Computed values

intermetallic ZrNb₄Mo in C2/m was studied in r²SCAN, where its colour parameter L* equals 80, its colour parameter a* equals 2, its yellowness (b*) equals 1 and its C* equals 2. Fe3Ni2Pd2 in Cmmm was studied in r²SCAN, where its colour parameter L* equals 83, its colour parameter a* equals 0.00, its yellowness (b*) equals 1 and its C* equals 1. Within r²SCAN, calcium rhodium palladium antimonide (Ca₂Rh₃PdSb₄) in P4̄m2 is found to have a colour parameter L* of 73, a colour parameter a* of 0.00, a yellowness (b*) of 15 and a C* of 15. Within r²SCAN, intermetallic Y₆Ag₅Ga in Cmmm is found to have a colour parameter L* of 72, a colour parameter a* of 1, a yellowness (b*) of 10 and a C* of 10. intermetallic SrPt₂Zn₉ in I4₁/amd was studied in r²SCAN, where its colour parameter L* equals 83, its colour parameter a* equals 2, its yellowness (b*) equals 6 and its C* equals 7. Within r²SCAN, Hf3MoAl8 in R3m is found to have a colour parameter L* of 79, a colour parameter a* of 0.00, a yellowness (b*) of 0.00 and a C* of 1. intermetallic CoGa₃ in Cmcm was studied in r²SCAN, where its colour parameter L* equals 81, its colour parameter a* equals 2, its yellowness (b*) equals -1 and its C* equals 2. intermetallic LaNiRu in Imma was studied in r²SCAN, where its colour parameter L* equals 80, its colour parameter a* equals 2, its yellowness (b*) equals 2 and its C* equals 3. Within r²SCAN, intermetallic Nb₂Ir₂In in P4/mbm is found to have a colour parameter L* of 80, a colour parameter a* of -1, a yellowness (b*) of 2 and a C* of 2. Within r²SCAN, hafnium iridium silicide (HfIr₂Si₂) in I4/mmm is found to have a colour parameter L* of 75, a colour parameter a* of 1, a yellowness (b*) of 7 and a C* of 7. Within r²SCAN, intermetallic Mg₃Ga₈ in C2/m is found to have a colour parameter L* of 93, a colour parameter a* of 0.00, a yellowness (b*) of 0.00 and a C* of 0.00. intermetallic RuPt₄ in I4/m was studied in r²SCAN, where its colour parameter L* equals 90, its colour parameter a* equals 1, its yellowness (b*) equals 1 and its C* equals 2. intermetallic NiRuGaAl in Pmmm was studied in r²SCAN, where its colour parameter L* equals 77, its colour parameter a* equals 0.00, its yellowness (b*) equals 7 and its C* equals 8. mercury indium bromide (HgInBr) in P4/nmm was studied in r²SCAN+rVV10, where its colour parameter L* equals 66, its colour parameter a* equals 1, its yellowness (b*) equals -3 and its C* equals 3. iridium germanide (IrGe₂) in C2/m was studied in r²SCAN, where its colour parameter L* equals 74, its colour parameter a* equals 0.00, its yellowness (b*) equals -2 and its C* equals 2. Within r²SCAN, intermetallic VWMo₂ in P4/mmm is found to have a colour parameter L* of 80, a colour parameter a* of 2, a yellowness (b*) of 0.00 and a C* of 2. strontium magnesium zinc silicide (SrMg₂ZnSi) in I4mm was studied in r²SCAN, where its colour parameter L* equals 81, its colour parameter a* equals 0.00, its yellowness (b*) equals 7 and its C* equals 7. hafnium aluminum nitride (Hf₃AlN) in Cmcm was studied in r²SCAN, where its colour parameter L* equals 75, its colour parameter a* equals 0.00, its yellowness (b*) equals 3 and its C* equals 3. intermetallic Pd₅Zn₄In in P4/mmm was studied in r²SCAN, where its colour parameter L* equals 79, its colour parameter a* equals 6, its yellowness (b*) equals 14 and its C* equals 16. LaMgCuSi2 in I-4m2 was studied in r²SCAN, where its colour parameter L* equals 75, its colour parameter a* equals -1, its yellowness (b*) equals -3 and its C* equals 3. Within r²SCAN, RhPd3Pt2 in P4/mmm is found to have a colour parameter L* of 89, a colour parameter a* of 0.00, a yellowness (b*) of 4 and a C* of 4. intermetallic Pd₂CuAu in P4/mmm was studied in r²SCAN, where its colour parameter L* equals 82, its colour parameter a* equals 2, its yellowness (b*) equals 7 and its C* equals 7. Within r²SCAN, intermetallic ZrNbBi in I4/mmm is found to have a colour parameter L* of 76, a colour parameter a* of 0.00, a yellowness (b*) of 3 and a C* of 3. intermetallic Sc₆Ni₅Ru in Cmmm was studied in r²SCAN, where its colour parameter L* equals 66, its colour parameter a* equals 7, its yellowness (b*) equals -5 and its C* equals 8.